* Tl2SnBr6 [I4/m, #87]: r2SCAN+rVV10 Tl 6s orbital occupancy per atom 2.0, normalized first moment of the occupied Tl 6s projected density of states about the VBM -3.28 eV, Tl 6p orbital occupancy per atom 0.7, Sn 5s orbital occupancy per atom 1.2, normalized first moment of the occupied Sn 5s projected density of states about the VBM -7.50 eV, Sn 5p orbital occupancy per atom 1.9
* MgTi2Ir2 [P4/mbm, #127]: r2SCAN density of electronic states at ε_F 0.61 per eV per atom
* Sc2Pt9Ga [P4/mmm, #123]: r2SCAN E_f -0.9 eV/atom
* CsTl(BH4)2 [R-3m, #166]: r2SCAN shifted to the HSE06 gap refractive index perpendicular to the c axis at 589 nm 1.73, index of refraction for c-polarized light (589 nm) 1.71
* CrV2S6 [P2/c]: r2SCAN+rVV10 average QTAIM atomic volume of Cr 9.0 Å³, average QTAIM atomic volume of V 8.6 Å³, average QTAIM atomic volume of S 23.0 Å³
* CaYPt [Pnma]: r2SCAN cell volume per atom 26 A^3/atom
* Zr2CrZn [P4/mmm, #123]: r2SCAN density of electronic states at ε_F 0.64 per eV per atom
* CsLiPaCl6 [P-31c, #163]: r2SCAN+rVV10 convex hull distance ΔE_hull 44 meV atom⁻¹, atomization energy per atom 4.19 eV/atom, calculated density 3.18 g/cm^3, formation energy per atom including spin-orbit coupling -2.281 eV/atom